First-principles data

Within DFT-r2SCAN, interstitial Ar in Cu in Fm-3m (Ar takes a site of Cu and pushes that atom out, under 1 bar of Ar, if no compound forms) (remark: not checked against measurements; the small cell strains the interstitial, raising its energy) is found to have a log10 of the argon solubility (atoms per host atom) at 100 °C of -129.5, a log10 of the argon solubility (atoms per host atom) at 400 °C of -74.2 and a log10 of the argon solubility (atoms per host atom) at 800 °C of -48.5.
Within PBEsol on rescaled r2SCAN geometries, an interstitial Ar atom in nickel monoaluminide in Pm3̄m, no. 221 (at 1 bar Ar, assuming no compound formation) (remark: not checked against measurements; the small cell strains the interstitial, raising its energy) is found to have a log10 of the argon solubility (atoms per host atom) at 100 °C of -154.0, a log10 of the argon solubility (atoms per host atom) at 400 °C of -88.2 and a log10 of the argon solubility (atoms per host atom) at 800 °C of -57.6.